Computed values

r²SCAN+rVV10 run on otherwise H-covered diamond(111), reaction SiH2(g) → SiH2* (addition to dangling bonds; the Si atom bridges the two sites) at two neighbouring top atoms (bare C and bare C), 0.88 nm² cell finished: product Si–C distance for the shorter of the two bonds formed in the reaction = 1.99 Å, bond length d_Si–C in the reaction product (longer of two new bonds) = 1.99 Å